At the hybrid DFT (HSE06) level, orthorhombic CsCaBr2Cl [Cmmm, no. 65] (remark: doubtful: it includes the strain energy of another functional's geometry) shows a ΔH_mix relative to CsCaCl3 (P4/mbm) and CsCaBr3 (P4/mbm) of 1.583 meV per atom.